Simulation summary

compound & space group & functional & result \\
\hline
UCoGe & Pnma, orthorhombic & r2SCAN & electrons per atom (filled shells, U 6d) 2.9; band centre from the Fermi level (filled shells, U 6d) -2.99 eV; electrons per atom (filled shells, U 5f) 2.9; band centre from the Fermi level (filled shells, U 5f) -0.88 eV; electrons per atom (filled shells, Co 3d) 7.7; band centre from the Fermi level (filled shells, Co 3d) -2.13 eV \\
Pd$_6$TeSe & Amm2, orthorhombic & r2SCAN & electrons per atom (filled shells, Se 4p) 4.2; band centre from the Fermi level (filled shells, Se 4p) -5.22 eV \\